Simulation summary

Q: What does r2SCAN on r2SCAN+rVV10 geometries give for a Cl atom (bonded to Hf) of intact adsorbed HfCl4 on bare, unpassivated NiSi(010) (space group No. 62, Pnma setting, b shortest) (θ = 0.89 nm⁻²) (remark: the thin slab distorts; the surface is metastable, as it has a lower form)?
A: The atoms-in-molecules (AIM) charge on Cl in the ground state is -0.61 e, the Cl Bader charge (core-hole state, incl. hole charge) is 0.04 e and the increase in the adsorbate's Bader electron population with the core hole (an overestimate of the charge transfer) is 0.59.

Task: estimate the r2SCAN on r2SCAN+rVV10 geometries result for a Cl atom (bonded to W) of intact adsorbed WOCl4 on clean RuAl(110) surface (θ = 1.00 nm⁻²) (remark: at best metastable, as a reacted form is lower; a charge-transfer final state, so the main line may lie higher).
Answer: Cl Bader charge (core-hole state, incl. hole charge) 0.03 e and increase in the adsorbate's Bader electron population with the core hole (an overestimate of the charge transfer) 0.88

Q: What does r2SCAN on r2SCAN+rVV10 geometries give for a Cl atom (in BCl2; bonded to B) of reacted BCl3 (split into BCl2 (on Al and N) and Cl (on Al)) on clean AlN(10-10) surface (θ = 1.08 nm⁻²) (remark: other products may be lower)?
A: The atoms-in-molecules (AIM) charge on Cl in the ground state is -0.73 e, the Cl Bader charge (core-hole state, incl. hole charge) is -0.01 e and the increase in the adsorbate's Bader electron population with the core hole (an overestimate of the charge transfer) is 0.23.

Q: What does r2SCAN on r2SCAN+rVV10 geometries give for a Cl atom (bonded to Ta) of intact adsorbed TaCl5 on bare (111)-oriented copper surface (θ = 1.14 nm⁻²)?
A: The atoms-in-molecules (AIM) charge on Cl in the ground state is -0.51 e.

Q: What does r2SCAN on r2SCAN+rVV10 geometries give for a Cl atom (in Cl3Si; bonded to Si; one of 2 alike) of reacted Si2Cl6 (split into Cl2Si (on Ir and O), Cl3OSi (with O from the slab, on Ir) and Cl (on Ir)) on Ir(111), with a quarter layer of O in fcc hollows (2×2) (coverage 0.98 per nm²) (remark: other products may be lower)?
A: The atoms-in-molecules (AIM) charge on Cl in the ground state is -0.72 e.

Task: estimate the r2SCAN on r2SCAN+rVV10 geometries result for a Cl atom (bonded to Hf, and to In of the surface) of intact adsorbed HfCl4 on bare amorphous InGaZnO4 (coverage 0.86 per nm²) (remark: one small patch, and a learned potential made the glass).
Answer: atoms-in-molecules (AIM) charge on Cl in the ground state -0.65 e, Cl Bader charge (core-hole state, incl. hole charge) 0.03 e and increase in the adsorbate's Bader electron population with the core hole (an overestimate of the charge transfer) 0.22

Task: estimate the r2SCAN on r2SCAN+rVV10 geometries result for a Cl atom (bonded to Si of the surface; one of 2 alike) of reacted SOCl2 (split into OS (on Si) and 2 × Cl (on Si)) on Si(100)-p(2×2) (clean, buckled dimers) (θ = 0.85 nm⁻²) (remark: other products may be lower).
Answer: atoms-in-molecules (AIM) charge on Cl in the ground state -0.75 e, Cl Bader charge (core-hole state, incl. hole charge) -0.02 e, increase in the adsorbate's Bader electron population with the core hole (an overestimate of the charge transfer) 0.23 and initial-state ΔBE(Cl 2p3/2) range across like atoms (max − min) 0.07 eV

Task: estimate the r2SCAN on r2SCAN+rVV10 geometries result for a Cl atom (bonded to Ge of the surface) of reacted SiCl4 (split into Cl3Si (on Ge) and Cl (on Ge)) on Ge(100)-p(2×2) (clean, buckled dimers) (θ = 0.78 nm⁻²) (remark: other products may be lower).
Answer: atoms-in-molecules (AIM) charge on Cl in the ground state -0.56 e, Cl Bader charge (core-hole state, incl. hole charge) 0.07 e and increase in the adsorbate's Bader electron population with the core hole (an overestimate of the charge transfer) 0.29